[r²SCAN] 3C-SiC (space group F-43m), O on C's site next to a vacancy of Si, in its lowest form at each charge (remark: not checked against measurements): relaxation volume (charge state +1, electron reservoir at the VBM) = 0.2 Å³, defect relaxation volume in charge state +1 at E_F = E_CBM = -0.3 Å³, (dE_f/dε_∥)_min over orientations, (001) biaxial strain, tension positive, q = +1, E_F = E_VBM = -19 meV/%, largest (most positive) strain derivative of the formation energy among defect orientations, (001) biaxial tension, charge state +1, Fermi level at the valence band maximum = 5 meV/%, lowest slope of formation energy vs. tensile strain among defect orientations, uniaxial stress along [110], charge +1, Fermi level at the valence band maximum = -34 meV/%, formation energy change per unit tensile strain under [110] uniaxial stress, highest value over orientations, q = +1, E_F at the valence band maximum = 40 meV/%
[DD-r²SCAN] m-hafnium oxide, complex formed by an yttrium-on-hafnium substitution and a nitrogen-on-oxygen substitution, most stable geometry for each charge state (remark: not checked against measurements): relaxation volume (charge state +3, electron reservoir at the VBM) = 13.6 Å³, defect relaxation volume in charge state +3 at E_F = E_CBM = 17.4 Å³
[HSE06] α-alumina, complex formed by a germanium-on-aluminum substitution and a chlorine-on-oxygen substitution, most stable geometry for each charge state (remark: not checked against measurements): relaxation volume (charge state -2, electron reservoir at the VBM) = 30.7 Å³, defect relaxation volume in charge state -2 at E_F = E_CBM = 14.3 Å³, strain derivative of the defect formation energy, dE_f/dε, for biaxial tension in the (001) plane, q = -2, E_F at the VBM = -998 meV/%, lowest slope of formation energy vs. tensile strain among defect orientations, uniaxial stress along [100], charge -2, Fermi level at the valence band maximum = -385 meV/%, formation energy change per unit tensile strain under [100] uniaxial stress, highest value over orientations, q = -2, E_F at the valence band maximum = -301 meV/%